With vdW-DF2, we obtain for a neutral native Li interstitial in BaLi₂MnO₈V₂ (P-3) (42-atom cell, from the pure elements) (remark: doubtful: it includes the strain energy of another functional's geometry) a formation enthalpy of 0.07 eV.
With DFT (LDA), we obtain for a neutral missing Ga atom (site 2 of 5) in Ga₅N₃P₂ (R3m) (30-atom cell, from the pure elements) (remark: doubtful: it includes the strain energy of another functional's geometry) a formation enthalpy of 4.91 eV.
With DFT-PBEsol, we obtain for a neutral missing Mo atom in Mo₂O₆V (P4₂/mnm) (36-atom cell, from the pure elements) (remark: doubtful: the cell isn't fully relaxed) a formation enthalpy of 2.73 eV.
With DFT-HSE06, we obtain for neutral antisite N on the C sublattice (site 1 of 2) in AlC₂N₂Nb₃ (P3m1) (32-atom cell, from the pure elements) (remark: doubtful: it includes the strain energy of another functional's geometry) a formation enthalpy of -1.94 eV.